First-principles data

formula	symmetry	functional	shear modulus of elasticity [GPa]	Young's modulus [GPa]
RbHgF3	Pnma	r2SCAN+rVV10	11	30
hexagonal In3Zn10Au14Li	P6_3/mmc, no. 194	r²SCAN	24	67
Ag3Ga2(AsO4)3	Ia-3d	r²SCAN	50	133
KThAsSe	R3m	r²SCAN	24	60
monoclinic V2BaTeO8	P2_1/c, no. 14	r²SCAN	21	55
tetragonal Zr5Ge3O16	P-4, no. 81	GGA-PBEsol	71	193
hexagonal vanadium disulfide	P6_3/mmc, no. 194	r2SCAN+rVV10	31	75
hexagonal Ga30Th10La2Cs5	P6/mmm, no. 191	r2SCAN+rVV10	20	46